{"compound": "Pd3CuZn", "space_group": "Cmcm", "method": "r2SCAN+SOC", "computed E_g [eV]": 0.00}
{"compound": "tantalum niobium carbide (TaNbC₂)", "space_group": "R3m, No. 160", "method": "r2SCAN-L", "density of states N(E) averaged over approximately E_F ± 0.4 eV [states/eV per atom]": 0.132}
{"compound": "Sc4Zr2Al2SiC", "space_group": "I4/mmm", "method": "GAM", "density of states N(E) averaged over approximately E_F ± 0.4 eV [states/eV per atom]": 0.468, "Voigt–Reuss–Hill shear modulus [GPa]": 70.42, "E_VRH [GPa]": 171.7, "Poisson's ratio from the Hill-averaged bulk and shear moduli": 0.219, "longitudinal sound speed in the polycrystalline material [km s⁻¹]": 7.223, "aggregate shear-wave velocity V_S [km s⁻¹]": 4.333}
{"compound": "Hf4SnGe", "space_group": "P4/mcc", "system": "(101) surface, 8.4 Å film", "method": "DFT-r2SCAN", "γ_surf [J m-2]": 1.81}
{"compound": "TiSiO₄ (titanium orthosilicate)", "space_group": "F4̄3m, No. 216", "system": "Hf_Ti, 25% Hf substitution", "method": "DFT-HSE06", "cell length a [Å]": 7.950, "avg. dopant–NN distance (4 neighbors) [Å]": 1.920, "relative change in volume per atom [%]": 3.126}
{"compound": "Cd2STe", "space_group": "Pm", "system": "Ag substituting for Cd (site 4 of 6), 1 in 12", "method": "AM05", "remark": "doubtful: the moment doesn't fit the electron count, so bands are partly filled on this k-mesh", "net spin magnetic moment per cell [μB]": 0.549, "largest atomic spin magnetic moment [μB]": 0.119}
{"compound": "TiPdZnAl", "space_group": "F-43m", "method": "DFT-PBEsol", "density of states N(E) averaged over approximately E_F ± 0.2 eV [states/eV per atom]": 0.529, "average electron speed at the Fermi level [10⁵ m/s]": 3.913, "Voigt–Reuss–Hill shear modulus [GPa]": 40.53, "E_VRH [GPa]": 111.3, "C11 [GPa]": 161.4, "C12 [GPa]": 138.9}
{"compound": "Rb₂PdF₃Br", "space_group": "Amm2, No. 38", "system": "(110) surface, film thickness 3.6 Å", "method": "DFT-PBEsol", "remark": "doubtful: the cells may differ in a second way, such as a distortion that only some of them made, so their differences needn't come from the stated change", "ionization energy [eV]": 5.07}